{"compound": "Co2B3", "space_group": "P63/mmc", "method": "HSE03", "DOS within ~0.2 eV of E_F [states/eV per atom]": 0.374, "elastic stiffness c11 [GPa]": 293.8, "elastic stiffness c12 [GPa]": 293.4, "elastic stiffness c13 [GPa]": 215.8, "elastic stiffness c33 [GPa]": 643.6, "elastic stiffness c44 [GPa]": 207.1}
{"compound": "TaMo₂N₃", "space_group": "R32, No. 155", "method": "LDA", "DOS within ~0.2 eV of E_F [states/eV per atom]": 0.513}
{"compound": "BaCo₂Ge", "space_group": "P6₃/mmc, No. 194", "method": "HSE06", "DOS within ~0.2 eV of E_F [states/eV per atom]": 0.259, "spin polarisation near the Fermi level [%]": -15.47, "max. atomic spin moment m_s [μ_B]": 1.955}
{"compound": "Pd₆NiIn₂", "space_group": "C2/m, No. 12", "method": "r2SCAN", "DOS within ~0.2 eV of E_F [states/eV per atom]": 0.569}
{"compound": "rock-salt CdO", "system": "-1.5% uniaxial strain along [001]", "method": "vdW-DF3-opt2", "DOS within ~0.2 eV of E_F [states/eV per atom]": 0.213, "⟨v_F⟩ [10⁵ m/s]": 2.251, "strain-induced change in total energy [meV per atom]": 1.326, "uniaxial stress (+ tensile, − compressive) [GPa]": -2.128}
{"compound": "EuCo₄P₃", "space_group": "P4/mmm, No. 123", "system": "+2% biaxial strain in the (001) plane, other dimensions held", "method": "r2SCAN", "DOS within ~0.2 eV of E_F [states/eV per atom]": 0.526, "spin polarisation near the Fermi level [%]": 19.63, "max. atomic spin moment m_s [μ_B]": 6.802, "strain-induced change in total energy [meV per atom]": 13.14, "average in-plane stress (tensile positive) [GPa]": 7.272}
{"compound": "Ta₂Pt₂SiGe", "space_group": "Pm, No. 6", "method": "HISS", "DOS within ~0.2 eV of E_F [states/eV per atom]": 0.240}
{"compound": "MoWSb3", "space_group": "Cm", "system": "at 2 GPa", "method": "SOGGA11", "DOS within ~0.2 eV of E_F [states/eV per atom]": 0.436}